Computed values

Formula, Case, Functional, Remark, Reaction energy from the separated reactants to the adsorbed products [eV]
a-HfO2 slab with 6.7 surface OH per nm², "reaction [C6H6N]* + GaCl3 → Cl* + [C6H6N]GaCl2 at a full inhibitor layer of aniline (bound by aniline + OH* → C6H6N* + H2O; 4.2 per nm²), surface cell area 1.19 nm²", optB88-vdW//r2SCAN+rVV10, not checked against measurements; in the adsorbed product the ligand only bridges to the surface; one patch of a glass that a learned potential made, -1.22